Computed values

When V8Au (space group I4/mmm) (biaxially strained by +2% in the (001) plane) is calculated with PET-OMat-S (machine-learned potential), the lowest zone-centre optic mode frequency (negative when imaginary) is 97.96 cm⁻¹.
When Ag2HgSnS3Te (space group Cm) is calculated with PET-MAD-S 1.6 (machine-learned potential), the lowest zone-centre optic mode frequency (negative when imaginary) is 21.83 cm⁻¹.
We ran PET-OMAD-S (machine-learned potential) on CdPt2Si2 (space group C2/m) and found that its lowest zone-centre optic mode frequency (negative when imaginary) is 57.30 cm⁻¹.
We ran DFT-PBEsol on Sc2GeSe (space group P63/mmc) (on the lattice of Sc2GeTe) and found that its lowest zone-centre optic mode frequency (negative when imaginary) is 61.95 cm⁻¹.